DFT results

Formula	Case	Functional	Remark	Result
reaction Co(tmeda)Cl2* → Co(CH3N(CH3)CH2CHN(CH3)CH3)Cl2* + H* on Si-terminated CoSi2(111)	tmeda: tetramethylethylenediamine	harmonic transition-state theory on rev-vdW-DF2	this method missed its lab check on barriers; a bond is so stretched that an adsorbate may be little more than its pieces; the barrier may be far too high, as the path may not begin at the reactant's lowest pose; only an estimate, as no saddle converged	log10 of the backward rate constant in site⁻¹ s⁻¹ at 300 °C and unit coverages 4.7
reaction Ni(acac)2* + H* → Ni(acac)* + Hacac* on Ni/Si-terminated NiSi(010) (axes b < a < c)	Hacac: acetylacetone (enol), acac: acetylacetonate	harmonic transition-state theory on RPBE//rev-vdW-DF2	the surface itself rearranges; may include a sideways shift of the top layer, which this method favours; only an estimate, as no saddle converged	log10 of the backward rate constant in site⁻¹ s⁻¹ at 300 °C and unit coverages 11.6
reaction Cu(CF3C(O)CC(CF3)O)(hfac)* → Cu(hfac)* + CF3C(O)CC(CF3)O* on Al/Cu-terminated θ-CuAl2(101)	hfac: hexafluoroacetylacetonate	harmonic transition-state theory on r²SCAN+rVV10//rev-vdW-DF2	the same calculation in rev-vdW-DF2 missed its lab check on barriers	log10 of the backward rate constant in site⁻¹ s⁻¹ at 300 °C and unit coverages -7.3
surface reaction HCOOH(ads) → CHOH(ads) + O(ads) on Cp-covered Ru(0001) (1.3 Cp nm⁻²)	surface cell area 1.59 nm²	harmonic transition-state theory on optB88-vdW//rev-vdW-DF2	the same calculation in rev-vdW-DF2 missed its lab check on clean surfaces' barriers; an adsorbed state may be short-lived	log10 of the backward rate constant in site⁻¹ s⁻¹ at 300 °C and unit coverages 1.3
the reaction N2O* → NO* + N* on Ir(111) precovered with 1.9 (EtCp) per nm²	1.61 nm² cell	harmonic transition-state theory on optB88-vdW//rev-vdW-DF2	the same calculation in rev-vdW-DF2 missed its lab check on clean surfaces' barriers; the layer rearranges into a lower form than its reference	log10 of the backward rate constant in site⁻¹ s⁻¹ at 300 °C and unit coverages -0.1
splitting of surface-bound NiCl₂ into surface-bound NiCl and Cl on the Al/Ni-terminated (110) face of NiAl already carrying 3.2 CH₃CH(CH₂)CH₃ adsorbates per square nanometer	surface cell area 0.94 nm²	harmonic transition-state theory on optB88-vdW//rev-vdW-DF2	the same calculation in rev-vdW-DF2 missed its lab check on clean surfaces' barriers	log10 of the backward rate constant in site⁻¹ s⁻¹ at 300 °C and unit coverages 5.9
CH₃C* → CH₃* + C* on Si/Ti-terminated Ti₅Si₃(0001)	-	harmonic transition-state theory on RPBE//rev-vdW-DF2	the program warned about an electronic state; an adsorbed atom has sunk below the surface; the barrier may be far too high, as the top wasn't joined to the reactant; no saddle, as the path falls straight to the products	log10 of the backward rate constant in site⁻¹ s⁻¹ at 300 °C and unit coverages -22.3
Al(CH3CH(CH2)CH3)2(Cp)* → Al(CH3CH(CH2)CH3)2* + (Cp)* on the Al/Ru-terminated RuAl(110) surface	-	harmonic transition-state theory on RPBE//rev-vdW-DF2	-	log10 of the backward rate constant in site⁻¹ s⁻¹ at 300 °C and unit coverages 7.4; log10 γ at 300 °C, γ = reaction probability per gas-surface collision -2.2
H₂O* dissociation to OH* + H* on N(CH₃)₂/Mo(110) with 4.5 N(CH₃)₂ species/nm²	surface cell area 1.12 nm²	harmonic transition-state theory on RPBE//rev-vdW-DF2	the layer rearranges into a higher form than its reference, and a lower one may exist	log10 of the backward rate constant in site⁻¹ s⁻¹ at 300 °C and unit coverages -0.2
RuCl₂(ads) → RuCl(ads) + Cl(ads) over Si-precovered (14.4 per nm²) Ru/Si-terminated RuSi(110) of the CsCl type	surface cell area 0.97 nm²	harmonic transition-state theory on optB88-vdW//rev-vdW-DF2	the same calculation in rev-vdW-DF2 missed its lab check on clean surfaces' barriers; an adsorbed state may be short-lived; the surface itself rearranges; the saddle has no imaginary mode on a rigid slab; a lower path, on which other bonds change too, may exist	log10 of the backward rate constant in site⁻¹ s⁻¹ at 300 °C and unit coverages 4.2
the reaction SiH3CH3* → CH3* + SiH3* on Si-terminated NbSi2(10-12) precovered with 16.3 F per nm²	1.53 nm² cell	harmonic transition-state theory on rev-vdW-DF2	this method missed its lab check on clean surfaces' barriers; the surface itself rearranges; the layer rearranges into a higher form than its reference, and a lower one may exist; the layer has a lower arrangement that the search missed; may include a further rebuilding of the surface; a lower path, on which other bonds change too, may exist	log10 of the backward rate constant in site⁻¹ s⁻¹ at 300 °C and unit coverages -21.5
loss of SiH₃ from adsorbed SiH₃CH₃, giving CH₃* and SiH₃*, on Si-terminated NiSi₂(111) already carrying 1.7 PF₃ per nm²	surface cell area 1.15 nm²	harmonic transition-state theory on r²SCAN+rVV10//rev-vdW-DF2	the same calculation in rev-vdW-DF2 missed its lab check on clean surfaces' barriers; an adsorbed state may be short-lived	log10 of the backward rate constant in site⁻¹ s⁻¹ at 300 °C and unit coverages -11.4
reaction Al(CH3CH(CH2)CH3)3Cl* + TiCpCl2* → Al(CH3CH(CH2)CH3)2Cl* + Ti(CH3CH(CH2)CH3)CpCl2* on Al-terminated Al3Ti(110)	-	harmonic transition-state theory on RPBE//rev-vdW-DF2	an adsorbate's ring lies on the surface, and has nearly left its metal; further bonds break past the saddle	log10 of the backward rate constant in site⁻¹ s⁻¹ at 300 °C and unit coverages 2.6
the reaction hfac* + H2O* → Hhfac* + OH* on Rh(100)	Hhfac: hexafluoroacetylacetone (enol), hfac: hexafluoroacetylacetonate	harmonic transition-state theory on r²SCAN+rVV10//rev-vdW-DF2	the same calculation in rev-vdW-DF2 missed its lab check on barriers	log10 of the backward rate constant in site⁻¹ s⁻¹ at 300 °C and unit coverages 9.6
bond scission in adsorbed SiBrN(CH₃)₂ yielding SiN(CH₃)₂* + Br* on the Si/Ti-terminated (131) plane of the C54 polymorph of TiSi₂ (Miller indices for a < b < c)	-	harmonic transition-state theory on RPBE//rev-vdW-DF2	an earlier saddle may be higher	log10 of the backward rate constant in site⁻¹ s⁻¹ at 300 °C and unit coverages 1.3
the reaction SiH2Cl2* → SiHCl2* + H* on Si-terminated tetragonal WSi2(112) precovered with 4.8 CH3 per nm²	1.24 nm² cell	harmonic transition-state theory on rev-vdW-DF2	this method missed its lab check on clean surfaces' barriers; the surface itself rearranges; the layer rearranges into a higher form than its reference, and a lower one may exist; the saddle is mainly another motion than the bond's breaking	log10 of the backward rate constant in site⁻¹ s⁻¹ at 300 °C and unit coverages 1.3